We ran HISS on a Si vacancy with added 4 H near the interface of HfO2 on Si(001) (3.1 Å into the silicon from its upper (001) interface with HfO2 (interface 1)) (remark: one site in one model; shallow levels aren't counted; its depth differs with its charge) and found that its stable charge with the Fermi level at the VBM of Si is 2 e and its stable charge with the Fermi level at the CBM of Si is 0.00 e.
When the reaction AlCl3(g) → AlCl2* + Cl* (dissociative adsorption; the two halves go to the two atoms of one dimer) at whichever two nearby dimer atoms give the lowest path (bare Si and bare Si) on clean Si(001)-2×1 (2.36 nm² cell) is calculated with HSE06-D3(BJ)//r²SCAN+rVV10 (remark: its k-points omit Γ, so the gap may be too wide; the saddle may be that of another motion), the calculated gap of the thin slab with its surface states (at the transition state) is 0.99 eV.
When a surface Ni atom (bonded to H and 9 Ni, and to C of the adsorbate; level with the adsorbate-free surface's top heavy atom; one of 2 alike) beside the adsorbed product of the step ZnEt2 → ZnEt* + Et* on clean Ni(111) (θ = 1.20 nm⁻²) is calculated with r²SCAN ΔSCF on r²SCAN+rVV10 geometries (remark: its lab check passed, but had no case like this; its calibration, in a metal, may not carry over; the product may have lower forms; about the mean of a spin-split line), the core-level Ni 2p3/2 binding energy (from the Fermi level, calibrated to one measured line) is 851.99 eV.
When a Cl atom (bonded to Si) of intact adsorbed Si(nPr)Cl3 on bare W(110) (coverage 0.88 per nm²) is calculated with RPBE ΔSCF on r²SCAN+rVV10 geometries (remark: its lab check passed, but had no case like this; at best metastable, as a reacted form is lower; a charge-transfer final state, so the main line may lie higher), the core-level Cl 2p3/2 binding energy (from the Fermi level, calibrated to one measured line) is 200.60 eV.
We ran LAK on r²SCAN geometries on an O atom (bonded to 1 In and 2 Ga; 2.99 Å from the defect) at an O vacancy holding one H (charge -1; as H on metal; the missing O was bonded to 1 In and 2 Ga; nearest metals Ga at 1.8 Å, In at 2.4 Å, Ga at 2.8 Å, In at 3.4 Å and Ga at 3.5 Å) in amorphous indium gallium zinc oxide with an atomic ratio of In:Ga:Zn = 3:2:1 (remark: such values missed their lab check; a learned potential made the glass; it may ionize in a larger cell; metals trap two of the electrons, and in HSE06 such forms are almost never as stable as charge +1) and found that its quadrupole coupling C_Q of ¹⁷O is -4.36 MHz.
We ran r²SCAN on an In atom (bonded to 5 O and 1 H; to 5 O without the defect; 1.92 Å from the defect) at interstitial H (charge -1; as H on metal; nearest metals Zn at 1.9 Å, In at 1.9 Å, Zn at 1.9 Å, Zn at 3.2 Å and Zn at 3.2 Å) in In-Zn-O in the amorphous phase (In:Zn at. ratio 1:2) (remark: such values missed their lab check, which had only other elements; a learned potential made the glass; usually not the lowest form at this charge; includes a lasting rearrangement of the glass) and found that its quadrupole coupling C_Q of ¹¹⁵In is 283 MHz and its field-gradient asymmetry η is 0.42.
When wurtzite ZnO with Cd on 8.33% of the cation sites ((0001) film at -2% biaxial strain, one quasi-random Zn44Cd4O48 cell) is calculated with LDA (remark: not checked against measurements), the electromechanical coupling kt² is 5.0 %.
We ran optB88-vdW//rev-vdW-DF2 on the surface reaction Ti(CH3)(ads) + H(ads) → Ti(ads) + CH4(ads) on Ti5Si3(0001), Si/Ti-terminated (remark: the same calculation in rev-vdW-DF2 missed its lab check; the program warned about an electronic state; the saddle is only one stage's, and another may be higher; DFT didn't follow the whole path) and found that its activation barrier from the separately adsorbed reactants is 1.68 eV.